Computed values

IrPt₃Sb₈ in R3̄, no. 148, Bi_Sb defect (next to 3 Pt and 1 Sb), dopant: Bi, 12.5% by LDA (remark: doubtful) -> DOS near E_F (about ±0.4 eV) 0.419 states/eV per atom
TaW₃S₂Se₆ in P3m1, no. 156, Bi_S defect (site 2 of 2), 1-in-6 replacement by rev-vdW-DF2 -> ΔE_sub 2.79 eV
gamma TiAl by PBEsol -> DOS near E_F (about ±0.4 eV) 0.894 states/eV per atom
ScBi4SbTe9 in Cm by r²SCAN+D3(BJ) -> a-axis length 21.06 Å, lattice parameter b 4.316 Å, unit-cell edge length c 14.49 Å